First-principles data

## GeSi3O8 (Pmmm)
PBE results
lattice parameter a: 2.746 Å
b-axis length: 6.065 Å
c: 6.097 Å